Simulation summary

* Hf$_{4}$N [No. 221], spin polarization neglected: r²SCAN volume per atom 18.2 Å3/atom